Computed values

tetragonal Sc3Co2Ru in P4/mmm was studied in r2SCAN, where its absorption of a small sphere in water (400 to 700 nm) equals 13 μm²/μm³ and its absorption of a small sphere in water (700 to 1350 nm) equals 6.1 μm²/μm³.
Within r²SCAN+rVV10, monoclinic La3Mg2Sb6 in C2/m is found to have a nearest neighbours (Mg–Sb) of 2.79 Å, a nearest neighbours (Sb–Sb) of 3.11 Å and a nearest neighbours (La–Sb) of 3.29 Å.
Within r2SCAN, WCo2Ni in I4/mmm is found to have a states at the Fermi level of 0.67 per eV per atom.
tetragonal SmPdSb2 in P4/nmm was studied in r2SCAN, where its interband ε2 (0.5 eV) equals 97, its interband ε2 (0.75 eV) equals 47, its interband ε2 (1 eV) equals 35, its interband ε2 (1.25 eV) equals 25, its interband ε2 (1.5 eV) equals 15 and its interband ε2 (2 eV) equals 9.4.
Within r²SCAN+rVV10, monoclinic KAgTiTe3 in P2_1/m is found to have a states at Fermi level with spin-orbit coupling of 0.05 per eV per atom.
Within r²SCAN+rVV10, tetragonal Ba2Ca2BiSbN in I4mm is found to have a quadrupole coupling size (Bi) of 61.0 MHz, a highest NQR line (Bi) of 10.2 MHz, a field gradient Vzz (Sb) of 5.06 ×10²¹ V/m², a field gradient's asymmetry (Sb) of 0.00, a quadrupole coupling size (Sb) of 66.4 MHz and a highest NQR line (Sb) of 19.9 MHz.
Within r2SCAN, Ba2LaHfO6 in C2/m is found to have an elastic constant (C44) of 39.6 GPa, an elastic constant (C55) of 50.2 GPa, an elastic constant (C66) of 32.4 GPa, an elastic constant (C15) of -5.4 GPa, an elastic constant (C25) of -7.6 GPa and an elastic constant (C35) of -13.4 GPa.
orthorhombic CaCuIn2 in Cmcm was studied in r2SCAN, where its unscreened plasma energy of free electrons equals 4.55 eV, its least unscreened plasma energy over polarisations equals 4.22 eV, its lowest plasmon equals 11.82 eV, its plasmonic quality −ε1/ε2 at 633 nm equals 0.01, its sunlight absorbed by an opaque piece equals 39 % and its daylight through a 10 nm film equals 19 %.